Computed values

r²SCAN+rVV10 gives the antipolar Pbca phase of ZrO2 with Be substituted on 3.12% of the cation sites and 1.56% of the O sites vacant for charge compensation (coherent with the (111) plane of the polar phase at -2% biaxial strain, in its own most stable orientation, one SQS supercell (Zr31BeO63)) an effective coordination number of Be of 3.0, a mean bond length of Be of 1.572 Å, an effective coordination number of Zr of 6.7, a mean bond length of Zr of 2.135 Å, an effective coordination number of O of 3.3 and a mean bond length of O of 2.106 Å.